## BH₂F on Mo(111)
RPBE//rev-vdW-DF2 results
remark: the same calculation in rev-vdW-DF2 missed its lab check on binding energies
harmonic free energy of adsorption at 10 Pa (200 °C): -0.09 eV
harmonic free energy of adsorption at 10 Pa (300 °C): 0.17 eV
harmonic free energy of adsorption at 10 Pa (400 °C): 0.42 eV

## amorphous phase of In-Ga-Zn-O with 4:1:1 cation stoichiometry, O atom (bonded to 3 In and 1 Zn; 3.56 Å from the defect) at interstitial H (charge -1; as a hydroxyl; nearest metals In at 2.5 Å, Zn at 2.6 Å, In at 2.7 Å, In at 2.7 Å and In at 3.0 Å)
LAK on r²SCAN geometries results
remark: such values missed their lab check; a learned potential made the glass; it may ionize in a larger cell; metals trap two of the electrons, and in HSE06 such forms are almost never as stable as charge +1
quadrupole coupling C_Q of ¹⁷O: -1.13 MHz

## p(2×2)-O/Ir(111) (0.25 ML, fcc hollow), F atom (bonded to W, and to Ir of the surface; one of 2 alike) of intact adsorbed WF6, areal coverage of 0.98 per square nanometer
r²SCAN+rVV10 results
remark: partly dissociated, with a bond stretched by over 18%; a bond of the surface opens
bond length F-W: 2.18 Å
bond length F-Ir (to the surface): 2.05 Å
height above the adsorbate-free surface's top heavy atom: 0.8 Å

## gas-phase dissociative electron attachment e⁻ + SiMe(OH) → SiMe + OH⁻
B2GP-PLYP-D3(BJ)//ωB97X-D3(BJ) results
remark: not checked against measurements
thermochemical threshold energy at 0 K: 3.46 eV